Simulation summary

According to DFT-PBEsol, ordered PbHf₀.₅Ti₀.₅O₃ (R3m, no. 160) has an electron effective mass m* of 1.19 mₑ.